According to HSE03, an YIrGa(001) slab (space group No. 62) (3.8 Å film) has an E_vac − E_F of 2.71 eV. At the r2SCAN+D3(BJ) level, neutral Hf on the Ti site in a sheet of HfTi2Te6 (36-atom cell) shows an E_vac − E_F of 4.96 eV. According to GGA-PBEsol, the (11-20) surface of AlB3As4 (space group R3m) (5.2 Å film) has an E_vac − E_F of 5.32 eV. According to HISS, a HfTa5Mo4(101) slab (space group No. 123) (12.6 Å film) has an E_vac − E_F of 3.69 eV. According to r²SCAN, a (110) film of NiCu4 (about 8 Å thick ({210} on the underlying cubic axes), with Ir for the outermost Cu) (remark: doubtful) has an E_vac − E_F of 4.72 eV. According to HSE12s, a Co2Pt3(110) slab (space group No. 139) (5.7 Å film) has an E_vac − E_F of 4.93 eV. According to r²SCAN, the (100) surface of EuGa2Al2 (space group I4/mmm) (8.4 Å film) has an E_vac − E_F of 3.87 eV. At the TASK level, a 2D slab of TiAsS4 (space group No. 10) (1 layer) shows an E_vac − E_F of 6.03 eV.